Simulation summary

compound, symmetry, theory, bulk modulus [GPa]
tetragonal Sn2HfO4, P4_2/mbc, DFT (PBEsol), 59
SrYAgSe3, Cmcm, DFT (PBEsol), 50
B2 LuPd, -, PET-OMAD-S (machine-learned potential), 101
orthorhombic WCu2Ni, Pmmm, PET-OMat-S (machine-learned potential), 192